Simulation summary

the second transition state in the aqueous oxidation of the Si-Si bond of Si(SiH3)2(OH)-SiH3 (a cluster model of silicon) by HO2⁻ (2 further explicit waters, etchant at 1 mol/L, multistep oxidation; at this point: Si-O forms, Si-Si breaks, O-O breaks and H transfer) was studied in B3LYP-D4/C-PCM, where its Si–Si(leaving group) distance equals 2.516 Å and its magnitude of the unstable-mode frequency equals 327 cm^-1.

the first intermediate in the aqueous cleavage of the Si-Si bond of SiH2(OH)-Si(OH)3 (a cluster model of silicon) by F⁻ (3 further explicit waters, etchant at 1 mol/L, associative path; at this point: adduct) was studied in B3LYP-D4/C-PCM, where its Si–Si(leaving group) distance equals 2.356 Å, its interatomic distance between Si and F in the new bond equals 2.113 Å and its angle between the newly formed bond and the leaving-group bond equals 83 °.

Si(SiH<sub>3</sub>)(NH<sub>2</sub>)(OH)-SiH<sub>3</sub> in an aqueous medium (reactant, before attack at the bond written as a dash) was studied in B3LYP-D4/C-PCM, where its Si–Si(leaving group) distance equals 2.347 Å.

the second transition state in the aqueous cleavage of the Si-Si bond of SiH2-SiH2 in the ring SiH2(SiH2)3 (a cluster model of amorphous silicon) by F⁻ (3 further explicit waters, etchant at 1 mol/L, associative path; at this point: Si-Si breaks) was studied in B3LYP-D4/C-PCM, where its Si–Si(leaving group) distance equals 2.851 Å and its magnitude of the unstable-mode frequency equals 107 cm^-1.

the second transition state in the aqueous cleavage of the Si-Si bond of Si(SiH3)(OH)2-SiH3 (a cluster model of silicon) by HF2⁻ with NH4⁺ (3 further explicit waters, etchant at 1 mol/L, its parts already together, associative path; at this point: Si-Si breaks and H transfer) was studied in B3LYP-D4/C-PCM, where its Si–Si(leaving group) distance equals 3.536 Å and its magnitude of the unstable-mode frequency equals 34 cm^-1.

Within B3LYP-D4/C-PCM, the first transition state in the aqueous cleavage of the Si-Si bond of SiH2(OH)-Si(SiH3)3 (a cluster model of silicon) by HF2⁻ (3 further explicit waters, etchant at 1 mol/L, associative path; at this point: Si-F forms and 2 H transfers) is found to have a Si–Si(leaving group) distance of 2.353 Å, a magnitude of the unstable-mode frequency of 70 cm^-1, a length of the forming Si–F bond of 2.200 Å and a ∠(incoming group···central atom–leaving group) of 80 °.

the third transition state in the aqueous cleavage of the Si-Si bond of SiH2(OH)-SiH2PH2 (a cluster model of phosphorus-doped silicon) by OH⁻ (3 further explicit waters, etchant at 1 mol/L, associative path; at this point: H transfer) was studied in B3LYP-D4/C-PCM, where its Si–Si(leaving group) distance equals 4.049 Å and its magnitude of the unstable-mode frequency equals 1070 cm^-1.

Within B3LYP-D4/C-PCM, the first transition state in the aqueous cleavage of the Si-Si bond of SiH3-SiH3 (a cluster model of silicon) by water (helped by H3PO4) (3 further explicit waters, etchant at 1 mol/L, direct path with no adduct; at this point: Si-O forms, Si-Si breaks and H transfer) is found to have a Si–Si(leaving group) distance of 2.943 Å, a magnitude of the unstable-mode frequency of 79 cm^-1, a length of the forming Si–O bond of 1.747 Å and a ∠(incoming group···central atom–leaving group) of 170 °.